We ran r2SCAN+D4 on BiSb2S2 [C2/m] and found that its formation energy is -0.3 eV per atom.
When Ba2YGaTe5 [Cmc21] is calculated with r²SCAN, the formation energy is -1.6 eV per atom.
We ran r²SCAN on rock-salt tin monophosphide [Fm-3m] and found that its formation energy is 0.0 eV per atom.
We ran r²SCAN on Ra3As2S8 [C2/c] and found that its formation energy is -1.3 eV per atom.
When zinc-blende mercury sulfide is calculated with r²SCAN, the formation energy is -0.2 eV per atom. Experimentally, it has a formation enthalpy of -53.6 kJ/mol (metacinnabar, 298 K).
We ran r2SCAN+rVV10 on LiGa2IBr6 [P21] and found that its formation energy is -1.0 eV per atom.
When tantalum borate [Pmmn] is calculated with HSE06, the formation energy is -2.7 eV per atom.
We ran PBE on CsGdZnSe3 [Cmcm] and found that its formation energy is -1.4 eV per atom.
When barium fluorochloride [Pnma] is calculated with r2SCAN0, the formation energy is -3.7 eV per atom.
We ran r²SCAN on K2RuBr6 [I4/mmm] and found that its formation energy is -1.1 eV per atom.
When MgNiRh2B [P2/m] is calculated with r²SCAN, the formation energy is -0.4 eV per atom.
We ran r²SCAN on HfIr2Cu [Fm-3m] and found that its formation energy is -0.5 eV per atom.
When Ti5CrSi4 [P4/m] (no spin) is calculated with r²SCAN, the formation energy is -0.7 eV per atom.
When K3Cu2F7 [Immm] is calculated with HSE06, the formation energy is -2.4 eV per atom.
We ran r2SCAN+U on U2O5(OH) [C2/m] and found that its formation energy is -2.9 eV per atom.
We ran PBE on La2Co3 [Cmce] and found that its formation energy is -0.1 eV per atom.
When Fr2Rb2V3F10 [C2/m] is calculated with r2SCAN+U, the formation energy is -3.0 eV per atom.
We ran r²SCAN on KAgLu2Se4 [Imma] and found that its formation energy is -1.6 eV per atom.
When La2Rh2Cl [P-6m2] is calculated with r2SCAN+rVV10, the formation energy is -1.2 eV per atom.
When PbMgF6 [R-3] is calculated with PBE, the formation energy is -2.5 eV per atom.
When Th2FeP2 [P63/mmc] is calculated with r2SCAN+rVV10, the formation energy is -1.2 eV per atom.
We ran r²SCAN on BaSr2BN3 [P4/mmm] and found that its formation energy is -1.0 eV per atom.
We ran r2SCAN+D3 on NaSb4F13 [P1] and found that its formation energy is -2.5 eV per atom.
We ran r2SCAN+rVV10 on Ra2CdBi2 [Ibam] and found that its formation energy is -0.9 eV per atom.
When K3Mn2O8 [R-3m] is calculated with r2SCAN+U, the formation energy is -1.6 eV per atom.
When PdAgCd2 [P4/mmm] is calculated with r²SCAN, the formation energy is -0.3 eV per atom.
When TlYTe2 [P-3m1] is calculated with r2SCAN+rVV10, the formation energy is -1.2 eV per atom.
We ran r²SCAN on NaCoGeO4 [P21/m] and found that its formation energy is -1.7 eV per atom.
When HfOSe [P213] is calculated with r2SCAN+rVV10, the formation energy is -2.7 eV per atom.
We ran r2SCAN+rVV10 on Na2CaTa2O7 [I4/mmm] and found that its formation energy is -3.0 eV per atom.
When Lu2AgAuO4 [P2/m] (NSP calculation) is calculated with r2SCAN+rVV10, the formation energy is -2.5 eV per atom.
When ScHO [F-43m] is calculated with r2SCAN+rVV10, the formation energy is -2.4 eV per atom.